DFT results

Within hybrid DFT (HSE06), ordered In0.5Al0.5P0.5As0.5 in P-4m2 is found to have a calculated lowest direct band-gap energy E_dir of 1.812 eV.
Within DFT-PBEsol, HfSi5C6 in R3 (+3% isotropic strain within the (0001) plane) is found to have a calculated lowest direct band-gap energy E_dir of 2.057 eV.